First-principles data

Crystal & Symmetry & Functional & Density of states N(E) averaged over approximately E$_{F}$ ± 0.2 eV [states/eV per atom] \\
\hline
monoclinic ZrTiAs$_{2}$O & C2/m & HSE06 & 0.142 \\